C (Fd-3m), Be_{C} defect, charge 0, spin 1, about Cs symmetry, nucleus: C with 4 C at 1.53 to 1.55 Å, 2.41 Å from the atom with the most spin, mean of 6 alike / DD-PBE0 on HSE06 geometries / isotropic ¹³C hyperfine coupling a 8.81 MHz / axial ¹³C hyperfine coupling b (A∥ = a + 2b) 2.69 MHz / net spin on the atom (in its Voronoi cell) 0.038 electrons
4H-SiC (P6_3mc), Au_{Si} defect, 4H polytype, charge +1, spin 1, on the hexagonal site of Si, about Cs symmetry, nucleus: C with 4 Si at 1.88 to 1.89 Å, 2.92 Å from the atom with the most spin / DD-PBE0 on HSE06 geometries (remark: the ground state is unsure) / isotropic ¹³C hyperfine coupling a 5.63 MHz / axial ¹³C hyperfine coupling b (A∥ = a + 2b) 1.83 MHz / net spin on the atom (in its Voronoi cell) 0.033 electrons
h-BN, V_{N}-C_{B} pair, at the measured lattice, charge -1, spin 1/2, about C1 symmetry, nucleus: C with 2 B at 1.55 to 1.71 Å and 1 N at 1.60 Å, part of the defect and with the most spin / HSE06 (remark: this charge is never the stable one) / isotropic ¹³C hyperfine coupling a 78.2 MHz / axial ¹³C hyperfine coupling b (A∥ = a + 2b) 58.7 MHz / net spin on the atom (in its Voronoi cell) 0.628 electrons / net s spin on the atom (in its PAW sphere) 0.022 electrons / net p spin on the atom (in its PAW sphere) 0.319 electrons